When ZnGa4Se5 in Cmcm is calculated with HSE06+D3, the calculated bandgap is 1.5 eV.